DFT results

- baddeleyite-type HfO2, Ag_{i} center, spin-polarized, total moment 0 μB at charge state +3 and 1 μB at charge state +2: HSE06 (remark: from an extrapolated curve; such barriers missed their lab check, and real ones can be far lower) classical barrier for electron capture at charge state +3 (configuration-coordinate diagram) 2.21 eV
- α-Al2O3 in R-3c, P_{O} center, spin-polarized, total moment 0 μB at charge state +7 and 1 μB at charge state +6: r2SCAN (remark: it has rearranged away from the named sites; one charge is never the lowest (negative U); the same atoms are lower as another defect; an unsure charge correction; from an extrapolated curve; such barriers missed their lab check, and real ones can be far lower) classical barrier for electron capture at charge state +7 (configuration-coordinate diagram) 2.22 eV
- β-Si3N4, C_{Si}–H_{i}, overall spin moment 1 μB when the defect charge is -2, 0 μB when it is -3, metastable arrangement when it is -2: DD-r2SCAN (remark: one charge is never the lowest (negative U); the carrier changes its orbital on the way; such barriers missed their lab check, and real ones can be far lower) classical barrier for electron capture at charge state -2 (configuration-coordinate diagram) 0.02 eV, Marcus-theory energy barrier to electron capture, initial charge -2 0.00 eV, Marcus activation energy for hole capture by the defect in charge state -3 0.43 eV
- beta-Ga2O3 in C2/m, vacancy of Ga, on the Ga site with 4 O neighbours at a mean 1.84 Å, net spin 1 μB at charge -2 and 0 μB at charge -3, in a metastable form at charge -2: DD-r2SCAN (remark: one charge is never the lowest (negative U); the carrier changes its orbital on the way; such barriers missed their lab check, and real ones can be far lower) classical barrier for electron capture at charge state -2 (configuration-coordinate diagram) 0.32 eV, Marcus-theory energy barrier to electron capture, initial charge -2 0.43 eV